[PBEsol] WSi₂, (101)-oriented film, about 9 Å thick, with As for the outermost Si: work function = 4.63 eV
[optB88-vdW] Al₂PAs [Cm, No. 8]: calculated widest gap near the Fermi level = 1.513 eV, calculated gap between filled and empty levels = 1.513 eV
[r²SCAN+D3(BJ)] HfNbS₄ [P3̄m1, No. 164], neutral Hf on the Nb site, 24-atom cell: mean outward shift of the defect site's first shell of neighbours = 0.027 Å, largest shift of a host atom = 0.028 Å
[PBE] HgSe [P3221], (10-10) surface, 8.7 Å film: electron affinity = 4.45 eV